Simulation summary

Compound & Space group & System & Theory & Result \\
\hline
Fe$_5$Ni$_5$Si$_6$ & Amm2, no. 38 & - & PBEsol & heat of formation -0.48 eV atom⁻¹ \\
NiPd$_5$ & P$\bar{6}$m2, no. 187 & - & r2SCAN & elastic shear modulus 61 GPa; modulus of elasticity in tension 165 GPa \\
CaGe$_4$In$_3$ & P2/c, no. 13 & - & r2SCAN & heat of formation -0.16 eV atom⁻¹ \\
BiLa$_5$Ru$_2$ & I4/mcm, no. 140 & - & r2SCAN & heat of formation -0.54 eV atom⁻¹ \\
Al$_2$MgO$_6$Si & Cmcm, no. 63 & - & r2SCAN & crystal density 3.60 g/cm^3; cohesive energy 6.24 eV atom⁻¹ \\
(ClO2F)(ClO3F) & P212121 & - & r²SCAN+rVV10 & heat of formation -0.24 eV atom⁻¹ \\
Al$_2$As$_4$W & I$\bar{4}$, no. 82 & - & r²SCAN+rVV10 & heat of formation 0.09 eV atom⁻¹ \\
CS$_4$Sc$_5$ & C2/m, no. 12 & - & r2SCAN & crystal density 3.61 g/cm^3; E$_{compound}$ − E$_{competing}$ phases 0 meV/atom; cohesive energy 5.87 eV atom⁻¹; electronic DOS g(E$_F$) 0.35 per eV per atom \\
InN$_3$Ti$_3$ & P6$_3$/mmc, no. 194 & - & r2SCAN & crystal density 6.29 g/cm^3; E$_{compound}$ − E$_{competing}$ phases 296 meV/atom; cohesive energy 5.77 eV atom⁻¹; electronic DOS g(E$_F$) 0.44 per eV per atom \\
MgHg7Te8 & F-43m & - & r²SCAN+rVV10 & crystal density 7.35 g/cm^3; E$_{compound}$ − E$_{competing}$ phases 7 meV/atom; cohesive energy 1.95 eV atom⁻¹; electronic DOS g(E$_F$) 0.00 per eV per atom \\
As$_2$Cs$_2$Ni (010) & Cmcm, no. 63 & spin-restricted & r2SCAN & surface energy σ 0.17 J m⁻² \\
BiO$_4$Pa & R$\bar{3}$m, no. 166 & - & HSE06 & elastic modulus E at the HSE06 level 197 GPa; modulus of rigidity from HSE06 74 GPa; bulk modulus calculated with the HSE06 hybrid functional 196 GPa; characteristic acoustic impedance 54.9 MRayl \\
MgAl2Se4 & P-42m & - & HSE06 & theoretical smallest valence-to-conduction band separation at the same k-point 2.01 eV \\
Cu$_5$Si$_3$ & P1, no. 1 & spin-restricted & r2SCAN & volume 12.8 Å3/atom \\
Ba3Gd4O9 & R32 & - & HSE06 & average altermagnetic splitting ⟨ΔE⟩ from HSE06 0.014 eV \\
BF$_3$O$_4$Te$_2$ & Pc, no. 7 & - & G₀W₀@r²SCAN (with r²SCAN's spin-orbit coupling added) & theoretical minimum direct band gap (G0W0+SOC) 6.07 eV; theoretical difference between the direct and fundamental band gaps (G0W0+SOC) 0.10 eV \\